Crystal & Symmetry & Case & Method & Remark & Conduction band minimum below the vacuum level [eV] & observed \\
\hline
Al$_{2}$SiTe (110) & I-42d & 18.9 Å film & r2SCAN+SOC & - & 4.3 & - \\
CsClF$_{6}$ (11-20) & R-3 & 11.8 Å film & r2SCAN+SOC & - & 4.6 & - \\
MgSr$_{2}$S$_{3}$ (10-10) & P-3m1 & 14.0 Å film & DFT-PBEsol & - & 2.8 & - \\
BiCdBaF (100) & P4/nmm & 4.6 Å film & rev-vdW-DF2 & - & 3.2 & - \\
SnGeSSe (100) & Pmmn & 4.0 Å film & DFT (LDA) & - & 3.9 & - \\
AlGaSe$_{2}$ & - & sheet & DFT-HSE06 & doubtful & 3.2 & - \\
4H-AgI & - & sheet, 3 layers & optPBE-vdW & - & 4.2 & - \\
VTi$_{2}$O$_{6}$ (001) & Pnnm & 12.4 Å film & DFT-HSE06 & - & 3.3 & - \\
AuLaO$_{3}$ (100) & P2$_{1}$/m & 11.4 Å film & DFT-HSE06 & - & 1.9 & - \\
trigonal InNa$_{3}$Cl$_{6}$ (0001) & - & 12.4 Å film & DFT-r2SCAN & - & 4.2 & - \\
BeCdSSe & P3m1 & (11-20) surface, 5.7 Å film & DFT-PBEsol & - & 3.8 & - \\
TiS$_{2}$I$_{2}$ & C2/m & sheet, 2 layers & DFT (LDA) & - & 5.3 & - \\
Al$_{4}$N$_{2}$PAs (11-20) & P3m1 & 7.0 Å film & DFT-r2SCAN & - & 3.4 & - \\
PbTe (11-20) & P6$_{3}$/mmc & 9.0 Å film & DFT-HSE06 & - & 3.7 & PbTe (phase not stated): electron affinity 4.6 eV (77 K) \\
GaInAgLa (110) & F-43m & 5.0 Å film & DFT-PBEsol & - & 3.4 & - \\
Cs$_{3}$Te$_{2}$Se$_{2}$ (110) & P-1 & 8.8 Å film & DFT-PBEsol & - & 2.3 & - \\